First-principles data

InAlAs$_2$ (Amm2), silicon-for-arsenic substitution (SiAs) (next to 1 As), 1/18 substitution
functional: PBEsol
lattice constant a: 15.70 Å
lattice parameter b: 5.335 Å
unit-cell parameter c: 5.833 Å
mean nearest-neighbor distance d$_{NN}$ of the dopant site: 2.454 Å
relative change in volume per atom: -0.721 %

MnRh$_2$Ga (P4/mmm), indium-for-gallium substitution (InGa), 1/8 substitution
functional: r2SCAN
lattice constant a: 4.269 Å
unit-cell parameter c: 3.049 Å
mean distance between the dopant and its 8 nearest neighbours: 2.689 Å
relative change in volume per atom: 1.499 %